Calculated properties

With PET-MAD-S 1.6+D3(BJ) (machine-learned potential), we obtain for monoclinic C$_{2}$H$_{6}$Cl$_{2}$SO [P2$_{1}$] (remark: without LO-TO splitting) a highest zone-center phonon of 3175 cm-1. With r²SCAN+D3(BJ), we obtain for C6H3Cl2NO2 [P21/m] (remark: without LO-TO splitting) a highest zone-center phonon of 3226 cm-1. With PET-OMat-S (machine-learned potential), we obtain for AgNi3Cu2 [P-3m1] (remark: without LO-TO splitting) a highest zone-center phonon of 266 cm-1. With PBEsol, we obtain for CaScSb2 [I4/mmm] (remark: without LO-TO splitting) a highest zone-center phonon of 258 cm-1. Calculations on orthorhombic Ba$_{2}$ZnPBi [Cmc2$_{1}$] with PET-OMat-S (machine-learned potential) (remark: without LO-TO splitting) yield a highest zone-center phonon of 262 cm-1. Calculations on monoclinic Na$_{2}$GeN$_{2}$ [C2/m] with PBEsol (remark: without LO-TO splitting) yield a highest zone-center phonon of 949 cm-1. Calculations on cubic lithium titanium rhodium germanide (LiTiRhGe) [F$\bar{4}$3m] with PBEsol (remark: without LO-TO splitting) yield a highest zone-center phonon of 440 cm-1. With PET-OMAD-S+D3(BJ) (machine-learned potential), we obtain for rhombohedral strontium tin iodide (Sr$_{2}$SnI$_{6}$) [R$\bar{3}$m] (remark: without LO-TO splitting) a highest zone-center phonon of 168 cm-1. Calculations on orthorhombic Pb$_{2}$MgSbBi [Cmc2$_{1}$] with r2SCAN (remark: without LO-TO splitting) yield a highest zone-center phonon of 209 cm-1. With MACE-MPA-0 (machine-learned potential), we obtain for KBa2O6Br [Fm-3m] (remark: without LO-TO splitting) a highest zone-center phonon of 630 cm-1. With MACE-MPA-0+D3(BJ) (machine-learned potential), we obtain for monoclinic Ag$_{2}$HgSiSeTe$_{3}$ [Cm] (remark: without LO-TO splitting) a highest zone-center phonon of 351 cm-1. Calculations on BaAu2BiSb [P21/m] with PET-OMat-S (machine-learned potential) (remark: without LO-TO splitting) yield a highest zone-center phonon of 153 cm-1. Calculations on MgTl2CdF6 [P4/mmm] with PET-MAD-S 1.6 (machine-learned potential) (remark: without LO-TO splitting) yield a highest zone-center phonon of 520 cm-1. With MACE-MPA-0 (machine-learned potential), we obtain for hexagonal Y-Pd-In compound Y$_{3}$PdIn$_{5}$ [P$\bar{6}$2m] (remark: without LO-TO splitting) a highest zone-center phonon of 148 cm-1. With LDA, we obtain for LiNbRuPb [F-43m] (remark: without LO-TO splitting) a highest zone-center phonon of 400 cm-1. Calculations on triclinic C$_{30}$H$_{36}$Br$_{2}$N$_{2}$O$_{4}$ [P$\bar{1}$] with r²SCAN+D3(BJ) (remark: without LO-TO splitting) yield a highest zone-center phonon of 3199 cm-1.